Task: estimate the RPBE result for interstitial C at the Σ3 (112)[1-10] symmetric tilt grain boundary in fluorite CoSi2 (0.96 solute atoms per nm²) (remark: not checked against measurements).
Answer: segregation energy relative to the equivalent site in bulk CoSi2 (negative if bound), most stable site -1.00 eV